Formula & Symmetry & Theory & Result \\
\hline
hexagonal TcNa2H9 & P-62m & r2SCAN & electron effective mass for density of states calculations 6.3 mₑ; effective density of states in the conduction band at 300 K 4e+20 per cm³; spacing of the two lowest CBs 0.12 eV; hole effective mass mh* 3.7 mₑ; hole density-of-states effective mass 4.5 mₑ; valence-band effective DOS at 300 K 2.4e+20 per cm³ \\
monoclinic CuAgP2S6 & C2/c & r2SCAN & electron effective mass for density of states calculations 3.5 mₑ; effective density of states in the conduction band at 300 K 1.6e+20 per cm³; spacing of the two lowest CBs 0.00 eV; hole effective mass mh* 2.2 mₑ; hole density-of-states effective mass 4.6 mₑ; valence-band effective DOS at 300 K 2.5e+20 per cm³ \\
monoclinic Np2YK3Te6 & C2/m & r2SCAN+rVV10 & electron effective mass for density of states calculations 1.4 mₑ; effective density of states in the conduction band at 300 K 4.3e+19 per cm³; energy distance to the next-lowest conduction band with the same spin orientation 0.10 eV; hole effective mass mh* 2.5 mₑ; hole density-of-states effective mass 1.9 mₑ; valence-band effective DOS at 300 K 6.7e+19 per cm³ \\
monoclinic Pu3ScRb2O12 & C2 & r2SCAN & electron effective mass for density of states calculations 6.3 mₑ; effective density of states in the conduction band at 300 K 3.9e+20 per cm³; energy distance to the next-lowest conduction band with the same spin orientation 0.02 eV; exchange splitting between the conduction band minima of the two spin channels 0.43 eV; hole effective mass mh* 12 mₑ; hole density-of-states effective mass 8.7 mₑ \\
orthorhombic CoCu2LaRa2O7 & Pmmm & r2SCAN+U & electron effective mass for density of states calculations 1.0 mₑ; effective density of states in the conduction band at 300 K 2.6e+19 per cm³; energy distance to the next-lowest conduction band with the same spin orientation 0.01 eV; hole effective mass mh* 0.75 mₑ; hole density-of-states effective mass 3.2 mₑ; valence-band effective DOS at 300 K 1.4e+20 per cm³ \\
alluaudite-type NaMnFe2P3O12 & - & r2SCAN+U & electron effective mass for density of states calculations 15 mₑ; effective density of states in the conduction band at 300 K 1.5e+21 per cm³; energy distance to the next-lowest conduction band with the same spin orientation 0.01 eV; hole density-of-states effective mass 21 mₑ; valence-band effective DOS at 300 K 2.4e+21 per cm³; VB1–VB2 splitting in the spin channel of the VBM 0.00 eV \\
triclinic C16H28N2NiO10S4 & P-1 & r2SCAN+rVV10 & electron effective mass for density of states calculations 2.7 mₑ; effective density of states in the conduction band at 300 K 1.1e+20 per cm³; spacing of the two lowest CBs 0.84 eV; hole effective mass mh* 23 mₑ; hole density-of-states effective mass 12 mₑ; valence-band effective DOS at 300 K 1.1e+21 per cm³ \\
KH2AsO4 & I-42d & r2SCAN & electron effective mass for density of states calculations 0.54 mₑ; effective density of states in the conduction band at 300 K 9.9e+18 per cm³; spacing of the two lowest CBs 2.35 eV; hole effective mass mh* 27 mₑ; hole density-of-states effective mass 35 mₑ; valence-band effective DOS at 300 K 5.3e+21 per cm³ \\
rhombohedral In3MnRb3Br8 & R-3m & r2SCAN+U+rVV10 & electron effective mass for density of states calculations 0.51 mₑ; effective density of states in the conduction band at 300 K 9.2e+18 per cm³; energy distance to the next-lowest conduction band with the same spin orientation 0.47 eV; exchange splitting between the conduction band minima of the two spin channels 0.04 eV; hole effective mass mh* 1.8 mₑ; hole density-of-states effective mass 5.1 mₑ \\
tetragonal GaTlLi2O4 & I-42m & r2SCAN & electron effective mass for density of states calculations 0.30 mₑ; effective density of states in the conduction band at 300 K 4.1e+18 per cm³; spacing of the two lowest CBs 4.72 eV; hole effective mass mh* 1.9 mₑ; hole density-of-states effective mass 2.2 mₑ; valence-band effective DOS at 300 K 8.1e+19 per cm³ \\
rhombohedral NbSeS & R3m & r2SCAN+rVV10 & electron effective mass for density of states calculations 7.2 mₑ; effective density of states in the conduction band at 300 K 4.9e+20 per cm³; energy distance to the next-lowest conduction band with the same spin orientation 0.10 eV; hole effective mass mh* 3.1 mₑ; hole density-of-states effective mass 7.7 mₑ; valence-band effective DOS at 300 K 5.3e+20 per cm³ \\
rhombohedral ordered Ba0.5Sr0.5Te & R-3m & r2SCAN+rVV10 & electron effective mass for density of states calculations 0.94 mₑ; effective density of states in the conduction band at 300 K 2.3e+19 per cm³; spacing of the two lowest CBs 2.24 eV; hole effective mass mh* 0.68 mₑ; hole density-of-states effective mass 1.0 mₑ; valence-band effective DOS at 300 K 2.6e+19 per cm³ \\